DFT results

r2SCAN run on Hf3Zr2N5 (space group I4/mmm) finished: unit cell dimension a = 3.216 Å, lattice parameter c = 22.77 Å
r2SCAN run on CdZn6S7 (space group R3m), Bi substituting for Zn (site 2 of 6), 1 in 18 finished: unit cell dimension a = 3.889 Å, lattice parameter c = 66.99 Å, average distance from the dopant site to its 4 nearest neighbors = 2.806 Å, change in cell volume per atom = 2.793 %
PBEsol run on tetragonal Ti4NiGe3 (space group I4/mcm) finished: unit cell dimension a = 9.740 Å, lattice parameter c = 4.943 Å, ρ = 6.629 g/cm3, mean nearest-neighbor separation = 2.521 Å, minimum interatomic distance = 2.427 Å
r2SCAN run on trigonal ordered Pb2SnSe2.5Te0.5 (space group P3m1) finished: unit cell dimension a = 4.372 Å, lattice parameter c = 21.48 Å